Calculated properties

compound & functional & remark & thermochemical threshold at 0 K [eV] \\
\hline
electron-attachment-induced cleavage of vapor-phase MnO2F into neutral MnOF and the atomic oxygen anion & PBE0-D3(BJ)//ωB97X-D3(BJ) & not checked against measurements; a ground state's spin is unsure & 1.97 \\
gas-phase ion-pair formation e⁻ + SnH(vinyl) → Sn(vinyl)⁺ + H⁻ + e⁻ & PBE0-D3(BJ)//ωB97X-D3(BJ) & not checked against measurements & 8.67 \\